Formula; Symmetry; Case; Theory; Remark; Result
TaNb2VC2; Cm; uniaxially strained by +3.6% along [100]; r2SCAN meta-GGA; -; "N(E) within ~0.2 eV of EF 0.320 states/eV per atom; strain energy per atom 10.18 meV per atom; σ (uniaxial, tension positive) 7.597 GPa"
Al3PAs2; Imm2; -; r2SCAN meta-GGA; doubtful: it includes the strain energy of another functional's geometry; ΔEf -0.67 eV per atom